Computed values

With r2SCAN meta-GGA, we obtain for a sheet of InS (+0.5% biaxial strain in its plane) an avg. NN distance r<sub>NN</sub> of 2.532 Å, a thickness d from the bottommost to the topmost atom of 3.077 Å, a shortest S nearest-neighbour distance of 2.532 Å and a maximum first-shell S–neighbour separation r<sub>max</sub> of 2.583 Å.